DFT results

| crystal | space group | case | functional | remark | result |
|---|---|---|---|---|---|
| silicon | No. 227 | vacant Si site at the Shockley partial with a 90° angle between line and Burgers vector, Burgers vector 1/6⟨112⟩, line along ⟨110⟩, glide plane (111), core structure: glide set, with the double-period reconstruction, one defect per 15.4 Å of line | HSE06 on r2SCAN geometries | not checked against measurements | most stable charge state (at the core, Fermi level at mid-gap) 0.00 e; most stable charge state (in the bulk, Fermi level at mid-gap) 0.00 e; transition level above the bulk valence band (+2/+1, in the bulk) 0.08 eV; transition level above the bulk valence band (+1/0, in the bulk) 0.12 eV; transition level above the bulk valence band (0/-1, in the bulk) 0.79 eV; transition level above the bulk valence band (-1/-2, in the bulk) 0.94 eV |
| IGZO | No. 10 | substitutional Li impurity at the Zn site adjacent to a substitutional F impurity at the O site, Ga and Zn ordered in rows, charge +2, spin 1, on the O site with 3 In and 1 Zn at a mean 2.12 Å, about C1 symmetry, nucleus: In with 6 O at 2.14 to 2.23 Å, 4.56 Å from the atom with the most spin | PBEsol on HSE06 geometries | the isotropic part lacks core polarization | isotropic ¹¹⁵In hyperfine coupling a -20.9 MHz; axial ¹¹⁵In hyperfine coupling b (A∥ = a + 2b) 0.35 MHz |
| rhombohedral molybdenum disulfide | - | N interstitial | HSE06 | a lower state may be missing; this method missed its lab check on levels | zero phonon line (electron capture at charge 0) 0.72 eV; relaxation energy (electron capture at charge 0) 0.06 eV; emission peak if radiative (electron capture at charge 0) 0.66 eV; emission width at 300 K (electron capture at charge 0) 0.13 eV |
| C2H6 adsorbed on Ru(10-15) | - | - | detailed balance with unit sticking on rev-vdW-DF2 | this method missed its lab check on binding energies | log10 of the desorption rate constant in s⁻¹ (200 °C) 9.8; log10 of the desorption rate constant in s⁻¹ (300 °C) 10.6; log10 of the desorption rate constant in s⁻¹ (400 °C) 11.1 |
| Sb-doped 4H-SiC (P6₃mc, 1.3×10²¹ cm⁻³, 2.78% of C sites substituted) | - | periodic array of neutral dopants, site beside 4 Si (hexagonal), at the undoped r2SCAN lattice, site symmetry 3m, no spin-orbit coupling | r2SCAN | not checked against measurements; another form is close in energy, and other methods may prefer it | Fermi level above the conduction band edge (undoped host with as many electrons in jellium) 0.379 eV |
| amorphous oxide of In and Ga in the atomic ratio 1:1 | - | Ga atom (bonded to 4 O; 3.29 Å from the defect) at interstitial H (charge +1; as a hydroxyl; nearest metals In at 2.7 Å, In at 2.7 Å, In at 2.9 Å, Ga at 2.9 Å and In at 3.0 Å) | HSE06 on r2SCAN geometries | such values missed their lab check; a learned potential made the glass | quadrupole coupling C_Q of ⁷¹Ga -16.4 MHz |
| gas-phase dissociative electron attachment e⁻ + Rh(hfac)(C2H4) → Rh(C2H4) + hfac⁻ | - | hfac: hexafluoroacetylacetonato | B2GP-PLYP-D3(BJ)//ωB97X-D3(BJ) | not checked against measurements | thermochemical threshold energy at 0 K -0.25 eV |
| an O vacancy near the interface of monoclinic HfO2(001) on amorphous SiO2 | - | 1.9 Å into the amorphous SiO2 from interface 2, at a site bonded to 2 Si, Fermi level at the VBM of monoclinic HfO2, against O2 molecules | HSE06 | one site in one model; a nearby site is lower; a lower state of another sort isn't counted; not checked against measurements | formation energy (charge +2) 0.11 eV |